DFT results

tetragonal Al2SiTe (I-42d, No. 122), (1 1 0) surface, 10.5 Å thick by LDA (remark: doubtful: it includes the strain energy of another functional's geometry) => specific surface energy 0.78 J/m^2
monoclinic BiIn2O5 (C2/c, No. 15), (1 0 0) surface, 10.3 Å thick by r2SCAN (remark: doubtful: the cells may differ in a second way, such as a distortion that only some of them made, so their differences needn't come from the stated change) => specific surface energy 1.20 J/m^2
trigonal In2TaTi3 (P-3m1, No. 164), (11-20) surface, 9.3 Å thick by r2SCAN => specific surface energy 1.82 J/m^2
cubic MnRh2Sc (Fm-3m, No. 225), (1 1 0) surface, 6.5 Å thick by PBEsol => specific surface energy 1.98 J/m^2
MoSi2-type AlAu2 (I4/mmm, No. 139), (1 0 1) surface, 15.6 Å thick by r2SCAN => specific surface energy 1.22 J/m^2
trigonal MgO3Zn2 (P-3m1, No. 164), (11-20) surface, 9.0 Å thick by HSE06 => specific surface energy 1.82 J/m^2
arsenopyrite-type RhP2 (P21/c), (100) surface, 10.6 Å film by HSE06 (remark: doubtful: it includes the strain energy of another functional's geometry) => specific surface energy 1.30 J/m^2
tetragonal CuPSiZr (P4/nmm, No. 129), (1 0 0) surface, 5.3 Å thick by LDA (remark: doubtful: it includes the strain energy of another functional's geometry) => specific surface energy 2.33 J/m^2
trigonal GaInPSb (P3m1, No. 156), (11-20) surface, 8.4 Å thick by PET-MAD-S 1.6 (machine-learned potential) => specific surface energy 0.28 J/m^2
tetragonal ScTe (P4/nmm, No. 129), (1 1 0) surface, 11.3 Å thick by r2SCAN => specific surface energy 0.36 J/m^2
rhombohedral CdS2SeZn2 (R3m, No. 160), (11-20) surface, 3.9 Å thick by r2SCAN => specific surface energy 0.30 J/m^2
rhombohedral Mo3Ti4 (R-3m, No. 166), (0001) surface, 12.8 Å thick by SevenNet-l3i5 (machine-learned potential) => specific surface energy 2.53 J/m^2
orthorhombic BaMnN3 (Cmcm, No. 63), (1 0 0) surface, 4.2 Å thick by HSE06 (remark: doubtful: it includes the strain energy of another functional's geometry) => specific surface energy 0.70 J/m^2
SrAuP (I41md), (100) surface, 8.5 Å film by PBEsol => specific surface energy 0.94 J/m^2
hexagonal In2Ni6SbSn (P-6m2, No. 187), (11-20) surface, 4.1 Å thick by PET-OMat-S (machine-learned potential) => specific surface energy 1.00 J/m^2
tetragonal BaO2, (1 0 0) surface, 20.8 Å thick by PET-OMat-S (machine-learned potential) => specific surface energy 0.83 J/m^2